compound	symmetry	case	theory	formation enthalpy [eV/atom]
NaLaVO4	I4mm	spins ferromagnetic	PBE	-2.7